{"compound": "monoclinic Al₄C₅HfZr", "space_group": "#8", "system": "N atom occupying a C lattice site (site 5 of 5), 1 in every 15 substituted", "method": "PET-OMAD-S (machine-learned potential)", "substitution energy [eV]": -2.08}